First-principles data

## ordered Hf0.25Ti0.75Si in Pm, +3% uniaxial strain along [010]
revPBE results
density of states N(E) averaged over approximately E_F ± 0.2 eV: 0.309 states/eV per atom
strain energy E_s: 7.991 meV atom⁻¹
uniaxial stress (+ tensile, − compressive): 5.376 GPa